Simulation summary

ZnWO4 in P2/c, (010) surface, 11.4 Å film
functional: HSE06@PBE
electron affinity χ: 3.6 eV

cristobalite SiO2 in P4_12_12, neutral interstitial fluorine (F_{i}), 24-site supercell
functional: DFT-LDA
M_tot per cell: 1 μ_B
largest local spin magnetic moment μ_spin: 0.215 μ_B

Au3In2Sb in C2/m
functional: DFT (PBEsol)
density of states within about 0.2 eV of the Fermi energy: 0.357 states/eV per atom

Fe2O3 in R-3c, (0001) facet, 8.9 Å thick layer
functional: DFT (PBE)
largest local spin magnetic moment μ_spin: 3.519 μ_B